Calculations on a defect pair of an interstitial Fe atom and Ge on a lattice site in elemental silicon (charge +1, spin 3/2, about Cs symmetry, nucleus: Si with 4 Si at 2.36 to 2.42 Å and 1 Fe at 2.71 Å, 2.71 Å from the atom with the most spin, mean of 2 alike) with r2SCAN on HSE06 geometries (remark: the isotropic part lacks core polarization) yield a ²⁹Si Fermi contact term of -6.51 MHz and a ²⁹Si anisotropic hyperfine parameter b (with A∥ = a + 2b) of -1.14 MHz.